| compound | space group | method | result |
|---|---|---|---|
| Ti₃TaN₄ | Pm3̄m | r²SCAN | R at λ = 450 nm 56 %; R at λ = 550 nm 82 %; R at λ = 633 nm 91 %; R at λ = 650 nm 92 % |
| Ni₅Si | Cmmm | r²SCAN | 11 component of the elastic stiffness tensor in Voigt notation 314 GPa; 12 component of the elastic stiffness tensor in Voigt notation 190 GPa; 13 component of the elastic stiffness tensor in Voigt notation 180 GPa; 22 component of the elastic stiffness tensor in Voigt notation 299 GPa; 23 component of the elastic stiffness tensor in Voigt notation 194 GPa; 33 component of the elastic stiffness tensor in Voigt notation 308 GPa |
| AgPbSbS3 | P21/c | r²SCAN shifted to the HSE06 gap | long-wavelength refractive index 3.29; electronic part of the relative permittivity (εel) 10.9; refractive index n (λ = 589 nm) 4.03; birefringence in the long-wavelength limit 0.136; birefringence (λ = 589 nm) 0.371; photon energy at which the direct absorption coefficient reaches 1 μm⁻¹ 1.46 eV |
| HoNi₄Au | F4̄3m | r²SCAN | Ho 5d PDOS per atom integrated over occupied states 2.6; holmium 5d band centre (filled states only, Fermi level at zero) -2.79 eV; Ni 3d PDOS per atom integrated over occupied states 8.9; nickel 3d band centre (filled states only, Fermi level at zero) -1.60 eV; Au 5d PDOS per atom integrated over occupied states 9.6; gold 5d band centre (filled states only, Fermi level at zero) -4.70 eV |